HSE06 run on Mg2CdS2Te (Cmc21) finished: theoretical minimum vertical band gap = 3.151 eV
MACE-MPA-0 (machine-learned potential) run on intermetallic ZrSc5Ru8In2 (P2/m) finished: Voigt–Reuss–Hill shear modulus = 65.34 GPa, polycrystalline Young's modulus (Hill) = 170.2 GPa, νH = 0.302, isotropic aggregate VP = 5.251 km s⁻¹, aggregate shear-wave velocity VS = 2.796 km s⁻¹, Debye characteristic temperature from elastic data = 363.0 K